CdBeS2 (I-42d), carriers: electrons by PBEsol, with the gap widened to HSE06's => electronic permittivity with the gap widened to HSE06's 5.2, static permittivity with the gap widened to HSE06's 8.8
Cd4BeTe5 (I-4) by PBEsol, with the gap widened to HSE06's => electronic permittivity with the gap widened to HSE06's 7.2, static permittivity with the gap widened to HSE06's 10.3
CdSiP2 (I-42d) by PBEsol, with the gap widened to HSE06's => electronic permittivity with the gap widened to HSE06's 9.5, static permittivity with the gap widened to HSE06's 11.9